Simulation summary

transition-state theory on optB88-vdW//r²SCAN+rVV10 run on amorphous SiO2 with 4.1 OH per nm², reaction O-H* + Hf(NMe2)4 → O-Hf(NMe2)3* + HNMe2 (Hf(NMe2)4 = tetrakis(dimethylamido)hafnium) at a full inhibitor layer of trimethoxy(phenyl)silane (bound by SiPh(OMe)3 + H* → SiC8H11O2* + CH4O; 2.1 per nm²), 1.45 nm² cell, gas at 10 Pa (remark: not checked against measurements; one patch of a glass that a learned potential made; the slab has a lower form; the top may be a constrained point on the way into the layer; with estimated vibrations) finished: Arrhenius activation energy of the reaction from the adsorbed state (250 °C) = 0.68 eV, log10 of the rate constant of the reaction from the adsorbed state in s⁻¹ (250 °C) = 1.8, log10 of the reverse rate constant in s⁻¹ (250 °C) = 3.1, log10 of the reaction probability per collision (250 °C) = -7.4